Formula, Symmetry, System, Theory, Remark, Result
tungsten vanadium oxide WV3O8, No. 47, +6.75% [010]/[001] shear strain, GGA-PBE, -, calculated E_gap 0.00 eV
intermetallic IrSn2, No. 225, -, GGA-PBEsol, -, lowest zone-center optical phonon frequency (negative if imaginary) 145.2 cm⁻¹
intermetallic Fe2Co3Ni3, No. 99, -, MACE-MPA-0 (machine-learned potential), without LO-TO splitting, highest phonon wavenumber at q = 0 (without LO–TO splitting) 247 cm⁻¹
niobium tungsten molybdenum sulfide NbWMo2S8, No. 25, -, LDA, doubtful, electronic density of states near the Fermi level (within about 0.4 eV) 0.241 states/eV per atom